Calculated properties

MACE-MPA-0 (machine-learned potential) run on rock-salt ClNa (Fm-3m), S(Cl), 1 in 16 finished: ΔE_sub = 3.20 eV
r²SCAN+rVV10 run on cesium yttrium silver fluoride Cs2YAgF6 (Fm-3m), Cd(Ag), 1 in 4 finished: total spin moment per cell = 1 μ_B, maximum atom-resolved spin moment = 0.211 μ_B
SevenNet-l3i5 (machine-learned potential) run on yttrium niobium oxide YNbO4 (P2/c) (remark: without LO-TO splitting) finished: highest optical phonon frequency at Γ = 771 cm^-1 [lab value: YNbO4 (M fergusonite (monoclinic), C2/c): highest zone-centre phonon 832 cm⁻¹ (Raman-active modes only, Raman spectroscopy)]
r2SCAN run on As5Nb3PTa3 (Cm) finished: formation energy from the elements = -0.77 eV/atom
r2SCAN run on vanadium niobium selenide VNbSe4 (P21/c), (001) surface, 11.5 Å film (remark: doubtful: it includes the strain energy of another functional's geometry) finished: surface energy = 0.68 J/m²
HSE06@PBE run on AlAsGa2P2 (P3m1), (11-20) surface, 5.9 Å film finished: computed minimum direct energy gap = 1.173 eV
PBEsol run on gamma-HMnO2 (remark: not the ground state; doubtful: the moment doesn't fit the electron count, so bands are partly filled on this k-mesh) finished: maximum atom-resolved spin moment = 3.670 μ_B
PBE run on Ni4SiGe3 (Pm) finished: density of electronic states g(E) within roughly 0.4 eV on either side of the Fermi level = 0.307 states/eV per atom